Crystal; Case; Method; Remark; Energetically favoured charge state with E_F at the top of the GaN valence band [e]; Stable charge state at the CBM of GaN [e]
V_O near the interfaces of SiO2 on polar-terminated GaN; 2.5 Å into the amorphous SiO2 from interface 1, the Ga face, (0001), of GaN against SiO2, at a site bonded to 2 Si; HISS; "one site in one model; shallow levels aren't counted; a lower state of another sort isn't counted; the defect moves or rebonds away from this site; a charge may be bound only by the small cell"; 2; 0.00